Computed values

According to DFT (r2SCAN), Al3 Ga2 N5 (space group I4/mmm) (remark: without LO-TO splitting) has a highest Γ-point phonon frequency of 801 cm-1.